Ti2O3(11-20)/BeSiN2(100) interface
functional: r²SCAN+rVV10 with HSE06 band edges
remark: this method failed a lab check: a barrier's change between two metals on one substrate
electron injection barrier: 3.13 eV
hole injection barrier: 3.37 eV

ML PtS2 in contact with TiTe2
functional: r²SCAN+rVV10 with HSE06 band edges
remark: this method failed a lab check: a barrier's change between two contacts, against spectra
electron injection barrier: 0.777 eV
hole injection barrier: 1.874 eV

CoGa/InP(110) interface
functional: r²SCAN with HSE06 band edges
remark: this method failed a lab check: a barrier's change between two contacts on one III–V crystal; this method failed a lab check: a barrier's change between two nitrides or other such compounds on Si or Ge
electron injection barrier: 0.26 eV
hole injection barrier: 1.07 eV

Cr2AlC/4H-SiC(0001) interface
functional: r²SCAN with HSE06 band edges
remark: this method failed its lab check
electron injection barrier: 1.28 eV
hole injection barrier: 1.85 eV

TaN(10-10) [P-6m2]/FeAs2(101) interface
functional: r²SCAN+rVV10 with HSE06 band edges
remark: this method failed a lab check: a barrier's change between two metals on one substrate
electron injection barrier: 0.43 eV
hole injection barrier: 0.90 eV

Dy on BAs(001)
functional: r²SCAN with HSE06 band edges
remark: this method failed a lab check: a barrier's change between two contacts on one III–V crystal; this method failed a lab check: a barrier's change between two nitrides or other such compounds on Si or Ge; 4f levels left out
electron injection barrier: 0.91 eV
hole injection barrier: 0.86 eV

Hf-ended orthorhombic perovskite-structured SrHfO3(010) with a CuZn(110) overlayer
functional: r²SCAN+rVV10 with HSE06 band edges
electron injection barrier: 2.58 eV

TiGe2(010)/rhombohedral Ga2O3(0001) interface
functional: r²SCAN+rVV10 with HSE06 band edges
remark: this method failed a lab check: a barrier's change between two metals on one substrate
electron injection barrier: 0.99 eV
hole injection barrier: 3.65 eV

ZrIr2 on BP(001)
functional: r²SCAN with HSE06 band edges
remark: this method failed its lab check
electron injection barrier: 0.96 eV
hole injection barrier: 0.99 eV

R-3m PdCoO2(01-12) on F-43m BN(110)
functional: r²SCAN+rVV10 with HSE06 band edges
remark: this method failed a lab check: a barrier's change between two metals on one substrate
electron injection barrier: 3.44 eV
hole injection barrier: 2.35 eV

P213 PdGa(111) on P63mc InN(10-10)
functional: r²SCAN+rVV10 with HSE06 band edges
remark: this method failed a lab check: a barrier's change between two metals on one substrate
electron injection barrier: -0.47 eV
hole injection barrier: 1.16 eV

Re(0001) on LiF(001) (rock salt structure)
functional: r²SCAN+rVV10 with HSE06 band edges
electron injection barrier: 6.39 eV